DFT results

Compound  Theory  Work of interfacial separation [J/m^2]  Shortest interfacial contact distance [Å]  Interface dipole potential [eV]
monoclinic Bi2In4S9(101) covered by antifluorite sodium oxide (111)  r2SCAN+rVV10  0.681  2.11  -0.768
tetragonal barium orthostannate (001) covered by tetragonal cadmium tin arsenide (100)  r2SCAN+rVV10  0.216  1.90  3.18